Simulation summary

Ga4AlP4As (Imm2), +1.6% biaxial strain in the (010) plane, other dimensions held | GFN1-xTB (tight binding) | energy relative to the unstrained cell 5.554 meV/atom | mean in-plane stress, positive in tension 2.381 GPa
wurtzite BeTe (P63mc), -0.75% biaxial strain in the (11-20) plane | GGA-PBEsol | energy relative to the unstrained cell 1.274 meV/atom | mean in-plane stress, positive in tension -1.050 GPa
BaCa3S4 (Cmmm, No. 65), sheared by +4.5% between the [001] and [100] axes | PET-MAD-S 1.6 (machine-learned potential) | energy relative to the unstrained cell 7.925 meV/atom | shear stress 2.194 GPa
LaPdSn (P-62m, No. 189), +3% uniaxial strain parallel to [11-20] | CHGNet 0.3.0 (machine-learned potential) | energy relative to the unstrained cell 1.350 meV/atom | uniaxial stress, positive in tension 0.596 GPa
Cu2HgZrSe2Te2 (Fmm2, No. 42), +2% biaxial strain parallel to (100), zero out-of-plane strain | LDA | energy relative to the unstrained cell 8.760 meV/atom | mean in-plane stress, positive in tension 2.652 GPa
GeSi2 (Imma, No. 74), biaxially strained by -3% in the (001) plane | Tersoff (force field) | energy relative to the unstrained cell 17.88 meV/atom | mean in-plane stress, positive in tension -4.654 GPa
HfZrS4 (C2/m, No. 12), -1.5% uniaxial strain parallel to [010] | PET-MAD-S 1.6+D3(BJ) (machine-learned potential) | energy relative to the unstrained cell 2.227 meV/atom | uniaxial stress, positive in tension -2.044 GPa
In2PAs (P3m1, No. 156), biaxially strained by -1.2% in the (0001) plane | OFR2 | energy relative to the unstrained cell 3.901 meV/atom | mean in-plane stress, positive in tension -1.689 GPa
InGa4P2As3 (R3m, No. 160), biaxially strained by -1.2% in the (0001) plane | r2SCAN+rVV10+SOC | energy relative to the unstrained cell 3.578 meV/atom | mean in-plane stress, positive in tension -2.156 GPa
Be2SnSiAs4 (I-4, No. 82), biaxially strained by -0.8% in the (110) plane | r²SCAN | energy relative to the unstrained cell 1.421 meV/atom | mean in-plane stress, positive in tension -1.411 GPa
Ga2AlBN4 (P-42m), +0.75% biaxial strain in the (001) plane | MS2 | energy relative to the unstrained cell 1.118 meV/atom | mean in-plane stress, positive in tension 2.564 GPa
Ag2BiAsO6 (C2, No. 5), +1.2% uniaxial strain parallel to [100] | r2SCAN+SOC | energy relative to the unstrained cell 0.846 meV/atom | uniaxial stress, positive in tension 1.647 GPa
GeSb2Se2Te2 (R-3m, No. 166), biaxially strained by -1% in the (10-10) plane | HSE | energy relative to the unstrained cell 2.131 meV/atom | mean in-plane stress, positive in tension -1.088 GPa
Sc4AsSe3 (Cmmm, No. 65), +3% biaxial strain parallel to (001), zero out-of-plane strain | PET-OMat-S (machine-learned potential) | energy relative to the unstrained cell 18.76 meV/atom | mean in-plane stress, positive in tension 4.529 GPa
Ruddlesden–Popper Sr4Ti3O10, biaxially strained by +1% in the (001) plane | GGA-PBEsol | energy relative to the unstrained cell 2.485 meV/atom | mean in-plane stress, positive in tension 3.133 GPa
Ba2GeO4 (barium orthogermanate) (I4/mmm, No. 139), +2% uniaxial strain parallel to [001] | GGA-PBEsol | energy relative to the unstrained cell 2.331 meV/atom | uniaxial stress, positive in tension 2.446 GPa
Mg2CdZnO4 (P-4m2, No. 115), biaxially strained by +2% in the (001) plane | LDA | energy relative to the unstrained cell 1.796 meV/atom | mean in-plane stress, positive in tension 1.113 GPa
InGa2N3 (Imm2, No. 44), biaxially strained by -1% in the (100) plane | GGA-PBEsol | energy relative to the unstrained cell 3.150 meV/atom | mean in-plane stress, positive in tension -3.581 GPa
In3GaSbAs3 (Amm2, No. 38), biaxially strained by +2.4% in the (100) plane | GGA-PBEsol | energy relative to the unstrained cell 10.37 meV/atom | mean in-plane stress, positive in tension 2.433 GPa
ScGa2AlN4 (P3m1), -4.5% biaxial strain in the (0001) plane | GGA-PBEsol | energy relative to the unstrained cell 58.95 meV/atom | mean in-plane stress, positive in tension -18.61 GPa
Cu2InGaSe4 (I-4, No. 82), +1% uniaxial strain parallel to [110] | SevenNet-0 (machine-learned potential) | energy relative to the unstrained cell 0.339 meV/atom | uniaxial stress, positive in tension 0.457 GPa
Pt3TeS5 (Cm, No. 8), +3% strain along the [010] axis, no transverse cell relaxation | BEEF-vdW (remark: doubtful: it relaxed to a cell whose proportions differ from the given one's by over 8%) | energy relative to the unstrained cell 8.485 meV/atom | uniaxial stress, positive in tension 4.029 GPa
LaTaO4 (Cmc21), +2% uniaxial strain along [010] | GGA-PBEsol | energy relative to the unstrained cell 1.810 meV/atom | uniaxial stress, positive in tension 2.139 GPa
SiC (P-6m2), -1% uniaxial strain along [0001] | rev-vdW-DF2 | energy relative to the unstrained cell 0.209 meV/atom | uniaxial stress, positive in tension -0.337 GPa